First-principles data

In₃TeSe₃ (#148), (10-14) face, Se termination above In; r²SCAN+rVV10; tensile surface stress averaged over directions 0.3 N/m
CaCo2As2 (I4/mmm), (001) surface, ending in half a plane of Ca over As; DFT-r2SCAN; tensile surface stress averaged over directions 1.4 N/m
Cs₂CeCl₆ (cesium hexachlorocerate(IV)) (#164), (10-10) face, CsCl termination above 2 Cl; r²SCAN+rVV10; tensile surface stress averaged over directions -0.1 N/m
Ti₂V₂C₃ (#12), (31-1) face, V termination above Ti₂C₃; DFT-r2SCAN; tensile surface stress averaged over directions 2.7 N/m
A15 vanadium-gallium, (100) face, a half-occupied layer of V termination above V₂Ga; DFT-r2SCAN; tensile surface stress averaged over directions 1.8 N/m
Heusler ScAu₂In, (111) face, a half-occupied layer of In termination above Au; DFT-r2SCAN; tensile surface stress averaged over directions 1.8 N/m
L21 Au₂HfIn, (110) face, Au₂HfIn termination above Au₂HfIn; DFT-r2SCAN; tensile surface stress averaged over directions 3.1 N/m
Nb₇Co₆ (#166), (01-12) face, NbCo₂ termination above Nb; DFT-r2SCAN; tensile surface stress averaged over directions 1.7 N/m
Sc3PtSi3 (Pnma), (101) surface, ending in Pt over Si and Sc; DFT-r2SCAN; tensile surface stress averaged over directions 0.9 N/m
double perovskite Sr₂YOsO₆, (10-1) face, O termination above O and O; DFT-r2SCAN; tensile surface stress averaged over directions 1.1 N/m
BaLaZn2Ge2 (P-3m1), (10-10) surface, ending in ZnGe over BaLa; DFT-r2SCAN; tensile surface stress averaged over directions 1.2 N/m
PbFCl-type yttrium sulfide fluoride, (100) face, YSF termination above YSF; DFT-r2SCAN; tensile surface stress averaged over directions 0.7 N/m